Computed values

With HSE06 on r²SCAN geometries, we obtain for an O atom (bonded to 3 In; 3.51 Å from the defect) at an O vacancy holding one H (charge -1; as H on metal; the missing O was bonded to 3 In; nearest metals In at 1.9 Å, In at 2.0 Å, In at 3.4 Å, In at 3.5 Å and Zn at 3.5 Å) in amorphous In-Zn oxide (In:Zn = 5:1) (remark: such values missed their lab check; a learned potential made the glass; it may ionize in a larger cell; metals trap two of the electrons, and in HSE06 such forms are almost never as stable as charge +1) a ¹⁷O quadrupolar coupling constant C_Q of 3.22 MHz.
Calculations on Y interstitial in a-SiBCN with 8% H (charge q = +3, EF − E_VBM = Eg/2, mean of the per-cell minimum-energy sites) with DD-PBE0 on r²SCAN geometries (remark: not checked against measurements; the glass is a bond-switching model; the guest binds to a flaw of the glass in some cells; the glass settled further in some cells) yield a solution energy with a gas-phase Y atom as reference of -5.81 eV.